Simulation summary

| compound | space group | case | observed | method | result |
|---|---|---|---|---|---|
| SnK<sub>2</sub>Se<sub>3</sub> | P-1, no. 2 | - | - | GGA-PBEsol | hole effective mass (harmonic mean over directions) 0.778 m0 |
| Li<sub>4</sub>SiO<sub>4</sub> | Cmcm, no. 63 | - | Li4SiO4 (P21/m): Young's modulus = 138 GPa (ceramic), Poisson's ratio = 0.24 (polycrystal, 293 K, 10% porosity) | GGA-PBEsol | hole effective mass (harmonic mean over directions) 2.671 m0; G<sub>H</sub> 55.84 GPa; VRH Young's modulus 140.1 GPa; Hill-averaged Poisson ratio 0.254; longitudinal wave velocity of the polycrystalline aggregate 8.303 km/s |
| CaCl<sub>2</sub> | Fm-3m, no. 225 | - | - | GGA-PBE | hole effective mass (harmonic mean over directions) 0.983 m0 |
| La<sub>4</sub>N<sub>3</sub>F<sub>3</sub> | P2/m, no. 10 | (001)-plane biaxial strain: -3% | - | r2SCAN meta-GGA | hole effective mass (harmonic mean over directions) 1.192 m0; strain energy E<sub>s</sub> 11.69 meV/atom; average in-plane stress (σ<sub>xx</sub> + σ<sub>yy</sub>)/2 (tensile > 0) -3.597 GPa |